Computed values

formula & symmetry & case & functional & V_N formation energy (RPA-corrected) [eV] \\
\hline
Lu1 N2 Zr1 & R-3m & V(N)[0] defect & r²SCAN with the RPA's correction & 4.11 \\
B1 YN & - & V(N)[0] defect & r²SCAN with the RPA's correction & 2.81 \\
Hf5 N8 Y3 & R-3m & V(N)[0] defect & r²SCAN with the RPA's correction & 3.85 \\
Hf1 N4 Y3 & Cmmm & V(N)[0] defect & r²SCAN with the RPA's correction & 4.22 \\
Hf1 N2 Sc1 & R-3m & V(N)[0] defect & r²SCAN with the RPA's correction & 4.33 \\
N8 Sc5 Zr3 & R-3m & V(N)[0] defect & r²SCAN with the RPA's correction & 4.14 \\
Ti8C2N3 & C2/m & neutral N vacancy & r²SCAN with the RPA's correction & 4.12 \\
AlZr7N8 & Fm-3m & neutral N vacancy & r²SCAN with the RPA's correction & 3.38 \\
N4 Y1 Zr3 & Pm-3m & V(N)[0] defect & r²SCAN with the RPA's correction & 3.28 \\
Hf1 N6 Zr4 & C2/m & V(N)[0] defect & r²SCAN with the RPA's correction & 3.59 \\
C1 N3 Ti4 & R-3m & V(N)[0] defect & r²SCAN with the RPA's correction & 2.73 \\
In2 Mg1 N2 & R-3m & V(N)[0] defect & r²SCAN with the RPA's correction & 0.90 \\
N5 Sc1 Ti4 & Immm & V(N)[0] defect & r²SCAN with the RPA's correction & 2.92 \\
Ga1 N1 Ti2 & P6_3/mmc & V(N)[0] defect & r²SCAN with the RPA's correction & 4.61 \\